{"compound": "monoclinic K₃LiPu₂O₆", "space_group": "C2/m", "method": "r2SCAN", "theoretical fundamental gap including spin–orbit effects [eV]": 0.93}
{"compound": "monoclinic K₃PrBi₂Se₆", "space_group": "C2/m", "method": "HSE06", "remark": "4f levels left out", "theoretical fundamental gap including spin–orbit effects [eV]": 2.02, "theoretical minimum direct band gap with spin-orbit coupling [eV]": 2.10}
{"compound": "Cs3Pm2BiSe6", "space_group": "C2/m", "method": "HSE06", "remark": "4f levels left out", "theoretical fundamental gap including spin–orbit effects [eV]": 2.69, "theoretical minimum direct band gap with spin-orbit coupling [eV]": 2.74}
{"compound": "In2NpI4Br2", "space_group": "C2/m", "method": "r2SCAN+rVV10", "theoretical fundamental gap including spin–orbit effects [eV]": 1.04}
{"compound": "trigonal PbPmInBr₆", "space_group": "P3̄1c", "method": "HSE06", "remark": "4f levels left out", "theoretical fundamental gap including spin–orbit effects [eV]": 3.11, "theoretical minimum direct band gap with spin-orbit coupling [eV]": 3.11}
{"compound": "monoclinic Li₃Er₂BiS₆", "space_group": "C2/m", "method": "HSE06", "remark": "4f levels left out", "theoretical fundamental gap including spin–orbit effects [eV]": 2.89, "theoretical minimum direct band gap with spin-orbit coupling [eV]": 3.03}
{"compound": "Cd₀.₂₅Zn₀.₇₅SnAs₂", "space_group": "I4̄2d", "system": "random alloy", "method": "HSE06", "theoretical fundamental gap including spin–orbit effects [eV]": 0.53, "theoretical bowing parameter b of the energy gap [eV]": 0.11}
{"compound": "Sr3ZnIrO6", "space_group": "C2/c", "method": "r2SCAN", "theoretical fundamental gap including spin–orbit effects [eV]": 0.33}